First-principles data

Sc₂N in No. 164
functional: DFT (LDA)
D(E) averaged from about 0.2 eV below to about 0.2 eV above E_F: 0.997 states/eV per atom
average Fermi velocity: 2.363 10⁵ m/s

La₃AsS₂ in No. 71
functional: DFT (LDA)
D(E) averaged from about 0.2 eV below to about 0.2 eV above E_F: 0.474 states/eV per atom

TiPtAl2 in P4/mmm, on the lattice of TiCuAl2
functional: DFT (r2SCAN)
D(E) averaged from about 0.2 eV below to about 0.2 eV above E_F: 0.460 states/eV per atom
average Fermi velocity: 5.131 10⁵ m/s

Zr₅Zn in No. 189, strained +2.25% in shear between [1-100] and [11-20]
functional: r²SCAN+rVV10
D(E) averaged from about 0.2 eV below to about 0.2 eV above E_F: 0.849 states/eV per atom

Sc₂Cu₂C in No. 166, in the unit cell of Sc₂Ag₂C
functional: hybrid DFT (HSE06)
D(E) averaged from about 0.2 eV below to about 0.2 eV above E_F: 0.339 states/eV per atom

VMoS₄ in No. 6
functional: LAK
D(E) averaged from about 0.2 eV below to about 0.2 eV above E_F: 0.425 states/eV per atom

Zn2Ge in Fm-3m, on the lattice of Zn2Si
functional: LDA+SOC
D(E) averaged from about 0.2 eV below to about 0.2 eV above E_F: 0.200 states/eV per atom
average Fermi velocity: 10.39 10⁵ m/s

NbPd in No. 123
functional: hybrid DFT (HSE06)
D(E) averaged from about 0.2 eV below to about 0.2 eV above E_F: 0.592 states/eV per atom
average Fermi velocity: 7.320 10⁵ m/s

Ti6In2N in P4/mmm
functional: DFT (PBEsol)
D(E) averaged from about 0.2 eV below to about 0.2 eV above E_F: 1.207 states/eV per atom
modulus of rigidity (Hill average): 58.02 GPa
isotropic Young's modulus in the Voigt–Reuss–Hill (VRH) scheme: 152.7 GPa
elastic modulus C11: 205.2 GPa
elastic modulus C12: 121.6 GPa
elastic modulus C13: 109.7 GPa

Ga3AlN3Sb in R3m
functional: HISS
remark: doubtful
D(E) averaged from about 0.2 eV below to about 0.2 eV above E_F: 0.102 states/eV per atom

TiNi₃ in No. 221, in the unit cell of TiRh₃
functional: DFT (r2SCAN)
D(E) averaged from about 0.2 eV below to about 0.2 eV above E_F: 0.635 states/eV per atom
average Fermi velocity: 1.513 10⁵ m/s
largest on-site spin moment: 0.000 μ_B

Sn3Ge4C in P3m1
functional: vdW-DF3-opt1
D(E) averaged from about 0.2 eV below to about 0.2 eV above E_F: 0.119 states/eV per atom

Nb₅W₂ in No. 166
functional: DFT (PBEsol)
D(E) averaged from about 0.2 eV below to about 0.2 eV above E_F: 0.965 states/eV per atom

CaRhCoP2 in I-4m2, +3% shear strain between [110] and [001]
functional: DFT (LDA)
D(E) averaged from about 0.2 eV below to about 0.2 eV above E_F: 0.749 states/eV per atom
spin polarisation near the Fermi level: 3.27 %
largest on-site spin moment: 0.471 μ_B

AgAuTe₂ in No. 156
functional: DFT (LDA)
D(E) averaged from about 0.2 eV below to about 0.2 eV above E_F: 0.657 states/eV per atom
average Fermi velocity: 5.837 10⁵ m/s

YAu₅ in No. 191, in the unit cell of YZn₅
functional: TM
D(E) averaged from about 0.2 eV below to about 0.2 eV above E_F: 0.583 states/eV per atom

Mn₆N in No. 162, -0.8% biaxial strain parallel to (0001)
functional: DFT (PBEsol)
D(E) averaged from about 0.2 eV below to about 0.2 eV above E_F: 1.048 states/eV per atom
E_strain: 2.141 meV/atom
mean in-plane stress (negative in compression): -4.530 GPa

Sc₄PSe₃ in No. 221, +2% biaxial strain parallel to (111)
functional: HSE03
remark: doubtful
D(E) averaged from about 0.2 eV below to about 0.2 eV above E_F: 0.502 states/eV per atom

TaCu in No. 59
functional: WC
D(E) averaged from about 0.2 eV below to about 0.2 eV above E_F: 0.479 states/eV per atom
average Fermi velocity: 4.254 10⁵ m/s

Zr₂TaSiC₄ in No. 156, -1.5% biaxial strain parallel to (11-20)
functional: SCAN
D(E) averaged from about 0.2 eV below to about 0.2 eV above E_F: 0.382 states/eV per atom

Sc₄BiTe₄ in No. 12
functional: vdW-DF-cx
D(E) averaged from about 0.2 eV below to about 0.2 eV above E_F: 0.374 states/eV per atom

CaLiAl in No. 189
functional: DFT (r2SCAN)
remark: doubtful
D(E) averaged from about 0.2 eV below to about 0.2 eV above E_F: 0.939 states/eV per atom

Cd₃SnSeTe₃ in No. 123
functional: hybrid DFT (HSE06)
D(E) averaged from about 0.2 eV below to about 0.2 eV above E_F: 0.170 states/eV per atom

Si₂CGe in No. 156
functional: HSEsol+SOC
D(E) averaged from about 0.2 eV below to about 0.2 eV above E_F: 0.149 states/eV per atom